Task: estimate the r2SCAN result for an In atom (neighbours O at 2.11, 2.12 and 2.20 Å; nearest metal Zn at 2.98 Å; 2.15 Å from the defect) with the most spin in its sphere at an O vacancy holding one H (charge 0; as H on metal; the missing O was bonded to 1 In and 2 Zn; nearest metals Zn at 1.6 Å, Zn at 2.0 Å, In at 2.1 Å, Zn at 3.8 Å and In at 4.0 Å) in amorphous InGaZnO4 of low density (5.24 g/cm³) (remark: not checked against measurements; a learned potential made the glass; it may ionize in a larger cell; this method's Ga and In couplings were 30 to 70% too small in two measured radicals; the isotropic part lacks core polarization; this form is never the stable one in HSE06).
Answer: ¹¹⁵In isotropic hyperfine coupling constant 6545 MHz, smallest-magnitude principal value of the ¹¹⁵In hyperfine tensor 6483 MHz, principal hyperfine parameter A$_{ii}$ of ¹¹⁵In (second largest in magnitude) 6484 MHz and strongest principal hyperfine coupling to the indium-115 nucleus 6668 MHz